Computed values

r2SCAN meta-GGA run on Ac2InAlO6 [R-3] finished: average volume per atom = 13.0 Å^3/atom
r²SCAN+rVV10 run on Nb3Si5As [C2] finished: bulk elastic modulus = 180 GPa